* CuMnO₂ [C2/m], element: Mn: r2SCAN+U+V mean U by linear response in r2SCAN 7.00 eV, mean V to the ligands by linear response in r2SCAN 1.19 eV